{"formula": "SnLi4O4", "sg": "P-1", "xc": "DFT-PBEsol", "computed smallest direct gap [eV]": 2.574}
{"formula": "SnGa2Co12Ir", "sg": "P4/mmm", "xc": "DFT-PBE", "energy of formation [eV/atom]": 0.02}
{"formula": "SnSeTe", "case": "2D sheet, +3.6% in-plane biaxial strain", "xc": "PW91", "remark": "doubtful", "energy relative to the unstrained cell [meV/atom]": 19.11}
{"formula": "ordered ZnSe0.8Te0.2", "sg": "I-4m2", "case": "shear strain of +3% between the [110] and [001] directions", "xc": "DFT-r2SCAN", "hole mass (harmonic mean over directions) [m_e]": 0.325, "energy relative to the unstrained cell [meV/atom]": 2.579, "shear stress [GPa]": 1.180}
{"formula": "IrMn3", "sg": "P63/mmc", "case": "-2.25% axial strain in the [1-100] direction", "xc": "r2SCAN+rVV10", "volume [Å³/atom]": 11.2}
{"formula": "NiMnP", "sg": "P-62m", "case": "under biaxial strain of -3.6% in the (0001) plane, other dimensions fixed", "xc": "DFT (LDA)", "net moment [μB/atom]": 0.00}
{"formula": "ordered In0.5Ga0.5P", "sg": "R3m", "case": "fixed InGaAs2 cell", "xc": "DFT-r2SCAN", "elastic constant C33 [GPa]": 112.2, "elastic constant C44 [GPa]": 35.04, "Poisson's ratio (Hill average)": 0.163, "longitudinal speed of sound in a polycrystal [km/s]": 4.861, "transverse speed of sound in a polycrystal [km/s]": 3.085, "elastic Debye temperature [K]": 342.6}
{"formula": "Ru2CaBaO6", "sg": "Imm2", "xc": "AM05", "energy of formation [eV/atom]": -1.86}
{"formula": "SbMnSe3", "sg": "C2/m", "xc": "rev-vdW-DF2", "mean distance from the Sb site to its 5 nearest neighbours [Å]": 2.946}
{"formula": "Ge4SSeTe2", "case": "2D sheet, +1% in-plane biaxial strain", "xc": "rev-vdW-DF2", "mean distance to the nearest neighbour [Å]": 2.598, "height between the outermost atoms [Å]": 8.704, "shortest distance from Ge to its first shell of neighbours [Å]": 2.417, "longest distance from Ge to its first shell of neighbours [Å]": 2.789}
{"formula": "NiSi", "sg": "Pmmn", "case": "-2.4% biaxial strain parallel to (100)", "xc": "RPBE", "density of states within about 0.2 eV of the Fermi level [states/eV per atom]": 0.278, "mean Fermi velocity [10⁵ m/s]": 5.706}
{"formula": "zinc-blende GaP", "experimental value": "shear modulus 56 GPa (polycrystal, 298 K), Young's modulus 139 GPa (polycrystal, 298 K), Poisson's ratio 0.31 (single crystal), Knoop hardness 950 kgf/mm², or 9.32 GPa (25 g load, orientation-dependent), longitudinal speed of sound 6.32 km/s (298 K)", "xc": "GFN1-xTB (tight binding)", "shear modulus (Hill average) [GPa]": 39.59, "Young's modulus (Hill average) [GPa]": 99.62, "energy relative to the wurtzite structure [meV/atom]": -7.55, "Poisson's ratio (Hill average)": 0.258, "Vickers hardness (empirical estimate) [GPa]": 5.977, "longitudinal speed of sound in a polycrystal [km/s]": 5.721}